Q: What does r2SCAN give for an O atom (neighbours Ga at 1.84 Å (which has 4 O), Zn at 1.88 Å (4 O), In at 2.16 Å (6 O); 2.37 Å from the defect) at interstitial H (charge 0; as H on metal; nearest metals Zn at 2.0 Å, Ga at 2.3 Å, Ga at 2.5 Å, Zn at 2.6 Å and Zn at 2.7 Å) in amorphous InGaZnO4 (remark: a learned potential made the glass; the structure isn't a minimum in HSE06; this form is never the stable one in HSE06)?
A: The spin-up minus spin-down s-electron count in the atomic PAW sphere is 0.004 electrons and the atomic p spin population (PAW sphere) is 0.099 electrons.